Calculated properties

Q: What does DFT (r2SCAN) give for URuSi in Pnma, no. 62?
A: The DOS at the Fermi level (SOC included) is 0.88 per eV per atom.